{"compound": "PbAgRbCl₄", "space_group": "No. 11", "method": "r2SCAN+rVV10", "avg. Bader vol. (Rb) [Å3]": 28.7, "avg. Bader vol. (Ag) [Å3]": 20.1, "avg. Bader vol. (Pb) [Å3]": 23.6, "avg. Bader vol. (Cl) [Å3]": 31.1}
{"compound": "ZnNaPO₄", "space_group": "No. 14", "method": "DFT (r2SCAN)", "linear pressure coefficient of Eg [meV/GPa]": 53.6, "calculated hydrostatic deformation potential of the gap (dE_g/dlnV) [eV]": -2.73, "calculated logarithmic volume derivative of the minimum direct bandgap [eV]": -3.03, "bulk modulus [GPa]": 51.0}
{"compound": "PuH₂Cl", "space_group": "No. 166", "method": "r2SCAN+rVV10", "⟨q_Bader⟩(Pu) [e]": 1.84, "⟨q_Bader⟩(H) [e]": -0.58, "⟨q_Bader⟩(Cl) [e]": -0.68}
{"compound": "BiBa₄As₂", "space_group": "No. 122", "method": "r2SCAN+rVV10", "bulk modulus K [GPa]": 31}
{"compound": "TaRhMnO₆", "space_group": "No. 102", "method": "r2SCAN+U", "⟨q_Bader⟩(Mn) [e]": 2.05, "⟨q_Bader⟩(Rh) [e]": 1.50, "⟨q_Bader⟩(Ta) [e]": 3.02, "⟨q_Bader⟩(O) [e]": -1.10}
{"compound": "VTl₃Se₂S₂", "space_group": "No. 42", "method": "r2SCAN+rVV10", "electric field gradient (EFG) Vzz at vanadium nuclei [×10²¹ V/m²]": -0.80, "V-site field-gradient asymmetry parameter": 0.74, "V quadrupolar coupling magnitude [MHz]": 1.01, "highest-frequency V NQR line [MHz]": 0.204, "electric field gradient (EFG) Vzz at selenium nuclei [×10²¹ V/m²]": -3.41, "Se-site field-gradient asymmetry parameter": 0.44}
{"compound": "Nb₂B₃", "space_group": "No. 63", "method": "DFT (r2SCAN)", "⟨q_Bader⟩(Nb) [e]": 1.26, "⟨q_Bader⟩(B) [e]": -0.84}
{"compound": "RuMgGe", "space_group": "No. 62", "method": "DFT (r2SCAN)", "N(EF) [per eV per atom]": 0.41}
{"compound": "ZrNiBr₆", "space_group": "No. 162", "method": "r2SCAN+U+rVV10", "me* (DOS) [m_e]": 29, "Nc at room temperature [cm^-3]": 4e+21, "energy separation to the next conduction band of the same spin [eV]": 0.00, "hole effective mass [m_e]": 1.9, "hole density-of-states effective mass [m_e]": 2.8, "Nv at room temperature [cm^-3]": 1.2e+20}
{"compound": "PuCuCsS₃", "space_group": "No. 63", "method": "r2SCAN+rVV10", "Pugh's ratio B/G": 1.63, "compressional wave velocity [km s⁻¹]": 3.45, "speed of sound (transverse waves) [km s⁻¹]": 2.00, "Debye-averaged speed of sound [km s⁻¹]": 2.22, "ΘD [K]": 224, "κ_min [W/(m·K)]": 0.47}
{"compound": "TmHo₂Rb₃Te₆", "space_group": "No. 12", "method": "r2SCAN+rVV10", "electron band mass [m_e]": 0.47}
{"compound": "Pt3Cu", "space_group": "Cmmm", "method": "DFT (r2SCAN)", "optical reflectivity R at 450 nm [%]": 68, "optical reflectivity R at 550 nm [%]": 72, "optical reflectivity R at 633 nm [%]": 75, "optical reflectivity R at 650 nm [%]": 75}
{"compound": "C₂H₅O₆P", "space_group": "No. 14", "method": "r2SCAN+rVV10", "energy above hull (E_hull) [meV atom⁻¹]": 102, "atomization energy per atom [eV/atom]": 4.63, "mass density [g cm⁻³]": 1.96}
{"compound": "MoNbSi", "space_group": "No. 62", "method": "DFT (r2SCAN)", "ħω_p [eV]": 3.80, "square root of the mean-square Fermi velocity [×10⁵ m/s]": 3.52, "interconnect figure of merit ρλ [×10⁻¹⁶ Ω m²]": 13.0, "lowest plasma frequency ωp [eV]": 3.27, "ħω_p (max) [eV]": 4.48, "figure of merit ρλ along the optimal transport axis [×10⁻¹⁶ Ω m²]": 9.60}
{"compound": "Ba5In2Sb6", "space_group": "Pbam", "system": "121Sb Mössbauer spectrum", "method": "r2SCAN+rVV10", "mean IS (vs. InSb) [mm/s]": 0.38}
{"compound": "Sr2BiO4", "space_group": "Pbam", "method": "DFT (r2SCAN)", "shear modulus [GPa]": 48.1, "tensile modulus [GPa]": 124, "lateral contraction ratio ν": 0.29, "mass density [g cm⁻³]": 6.57, "bulk modulus [GPa]": 98.4, "universal anisotropic index": 0.28}
{"compound": "CuMgCa₂", "space_group": "No. 63", "method": "DFT (r2SCAN)", "interband contribution to ε2 at 0.5 eV": 95, "interband contribution to ε2 at 0.75 eV": 41, "interband contribution to ε2 at 1 eV": 26, "interband contribution to ε2 at 1.25 eV": 16, "interband contribution to ε2 at 1.5 eV": 9.5, "interband contribution to ε2 at 2 eV": 9.2}
{"compound": "Tm2S2ICl", "space_group": "Pmm2", "method": "r2SCAN+rVV10", "enthalpy of formation [eV/atom]": -2.31}
{"compound": "Mg2Pd8As", "space_group": "Immm", "method": "DFT (r2SCAN)", "unscreened Drude plasma energy [eV]": 4.26, "smallest principal Drude plasma energy ħω_p [eV]": 3.97, "plasmonic quality factor −ε1/ε2 at 633 nm": 0.37, "solar-weighted absorptance of an optically thick sample [%]": 37, "T_lum (film thickness 10 nm) [%]": 27, "width of the photon-energy range with hyperbolic dispersion [eV]": 0.00}
{"compound": "PtS₂", "space_group": "No. 166", "method": "r2SCAN+rVV10", "me* (DOS) [m_e]": 1.5, "Nc at room temperature [cm^-3]": 4.7e+19, "energy separation between the two lowest conduction bands [eV]": 1.11, "hole effective mass [m_e]": 1.5, "hole density-of-states effective mass [m_e]": 7.3, "Nv at room temperature [cm^-3]": 5e+20}
{"compound": "Ni₆Y₁₂Sb", "space_group": "No. 204", "method": "DFT (r2SCAN)", "ħω_p [eV]": 1.62, "square root of the mean-square Fermi velocity [×10⁵ m/s]": 1.69, "interconnect figure of merit ρλ [×10⁻¹⁶ Ω m²]": 36.2, "spin polarization of the current [%]": 18}
{"compound": "Bi₄Au₂Rh", "space_group": "No. 12", "method": "r2SCAN+rVV10", "Fermi-level density of states g(EF) in the presence of SOC [per eV per atom]": 0.44}
{"compound": "ZnPtRhNi", "space_group": "No. 216", "method": "DFT (r2SCAN)", "⟨q_Bader⟩(Ni) [e]": 0.38, "⟨q_Bader⟩(Rh) [e]": -0.23, "⟨q_Bader⟩(Pt) [e]": -0.72, "⟨q_Bader⟩(Zn) [e]": 0.57}
{"compound": "Cu₂K₂Br₅", "space_group": "No. 46", "method": "r2SCAN+rVV10", "first-neighbor distance r(Cu–Br) [angstrom]": 2.40, "first-neighbor distance r(K–Br) [angstrom]": 3.16}